Computed values

[r2SCAN+rVV10] MnCl2(10-14), reaction Mn* + NMe3(g) → Mn(NMe3)* at a top Mn atom (originally bonded to 5 Cl), 1.58 nm² cell (remark: not checked against measurements): reaction energy for uptake of the ligand = -1.15 eV
[ωB97M-V//r2SCAN+rVV10] fluorinated α-Al2O3(0001) with 10.2 F/nm², reaction Al(NMe2)2* + F* + Ga(NMe2)3(g) → Al(NMe2)3* + GaF(NMe2)2(g) at a top Al atom (originally bonded to 3 F and 3 O), rebuilt surface structure, A_cell = 1.37 nm² (remark: not checked against measurements; a state may be metastable; the surface has many rebuilt forms, and lower ones may exist): reaction energy for uptake of the ligand = 0.80 eV
[ωB97M-V//r2SCAN+rVV10] non-crystalline ZrF4, reaction Zr(C2H5)* + F* + Zn(C2H5)2(g) → Zr(C2H5)2* + ZnF(C2H5)(g) at a top Zr atom (originally bonded to 6 F), 1.39 nm^2 surface supercell (remark: not checked against measurements; one site of one small amorphous model): reaction energy for uptake of the ligand = 1.29 eV
[r2SCAN+rVV10] α-phase PdCl2(110), reaction Pd* + Cl* + HNMe2(g) → Pd(NMe2)* + HCl(g) at a top Pd atom (originally bonded to 4 Cl), 1.55 nm^2 surface supercell (remark: not checked against measurements): reaction energy for uptake of the ligand = -0.10 eV
[ωB97M-V//r2SCAN+rVV10] ZnF2 (110) surface, reaction Zn(NMe3)* + NMe3(g) → Zn(NMe3)2* at a top Zn atom (originally bonded to 5 F), 1.65 nm^2 surface supercell (remark: not checked against measurements; a state may be metastable): reaction energy for uptake of the ligand = 0.29 eV
[RPBE//r2SCAN+rVV10] FeCl2 (10-14) surface, reaction Fe(py)* + pyridine(g) → Fe(py)2* (py = pyridine) at a top Fe atom (originally bonded to 5 Cl), 1.50 nm^2 surface supercell (remark: not checked against measurements; its electronic state is in doubt): reaction energy for uptake of the ligand = -0.09 eV
[rev-vdW-DF2//r2SCAN+rVV10] AgCl (100) surface, reaction Ag* + CO(g) → Ag(CO)* at a top Ag atom (originally bonded to 4 Cl), 1.81 nm^2 surface supercell (remark: not checked against measurements; the whole slab distorted, so it may not be the real surface): reaction energy for uptake of the ligand = -0.38 eV
[rev-vdW-DF2//r2SCAN+rVV10] GaF3(01-12) with one added GaF3 unit, reaction GaBr* + F* + HBr(g) → GaBr2* + HF(g) at the added Ga atom (originally bonded to 6 F), 2.01 nm² cell (remark: not checked against measurements; a state may be metastable): reaction energy for uptake of the ligand = -0.37 eV